- ZrTiSnS6 [P1]: r²SCAN+D3(BJ) me* 0.73 m₀
- MgIr2O6 (magnesium iridium oxide) [P42/mnm, #136], neutral Mg monovacancy (V_Mg), 36-atom host supercell: DFT-HSE06 D(E) averaged from about 0.4 eV below to about 0.4 eV above EF 0.285 states/eV per atom